hydroxylated m-HfO₂(1̄11) with terminal and bridging OH coverages of 2.3 and 2.3 nm⁻², surface Hf atom (bonded to 6 O, and to O of the adsorbate; 1.8 Å below the adsorbate-free surface's top heavy atom) beside the adsorbed product of the step (O)2Hf(NEtMe)2* + H2O → (O)2Hf(NEtMe)(OH)* + HNEtMe (earlier: Hf(NEtMe)4 binds at O-H and loses NEtMe as HNEtMe, then the grafted group loses NEtMe as HNEtMe to another O-H), coverage = 0.76/nm2; PBEsol ΔSCF on r2SCAN+rVV10 geometries (remark: its lab check passed, but had no case like this; its calibration, in a metal, may not carry over; the product may have lower forms; less sure for a transition metal in a compound); Hf 4f7/2 binding energy (referenced to the vacuum level of the adsorbate-free surface, calibrated to one measured line): 21.04 eV